Simulation summary

Crystal  Space group  System  Functional  Result
Ag2HgO4Si  Fmm2  -  HSE06  calculated electronic band gap 1.2 eV
(11-21)-oriented AlFe3Sc2 surface  P63/mmc  -  r2SCAN  E_surf 2.0 J/m2
Bi2CaPb2  R-3m  -  PBEsol  bulk modulus K 34 GPa
Ca6HfO8  Fmmm  -  HSE06 (on a learned potential's structures, which DFT didn't relax again where its forces were small, with any size correction from that potential's own relaxations, and in HSE06's lattice)  HSE06 diffusion barrier for interstitial copper along the most favourable path 4.85 eV
Ga2KS4Tl  C2/c  -  r²SCAN+rVV10  hydrogenic donor binding energy 18.9 meV; hydrogenic donor radius 21.7 angstrom; effective static dielectric constant seen by a point charge 18.4
Li9B10C10  R-3m  (0001) surface  r²SCAN+D4  E_surf 0.2 J/m2
Ca2ScRhO6  P21/c  -  r2SCAN  net magnetization 0.2 μ_B/atom
Cu6Mg4TaAsO12  C2/m  -  HSE06  calculated E_gap with SO coupling 2.72 eV